crystal, symmetry, lab value, functional, effective mass of electrons [mₑ]
C10H6S2, P-1, -, r2SCAN+D3(BJ), 1.50
Kr, Fm-3m, "Kr (solid, Fm-3m): electron mass 0.5 m_e (from Wannier series of methyl iodide impurity, impurity absorption spectra)", PBEsol+D3(BJ)+SOC, 0.52
Al2SnTe, I-42d, -, TM, 0.36
TiMnIrGe, F-43m, -, DFT-r2SCAN, 0.55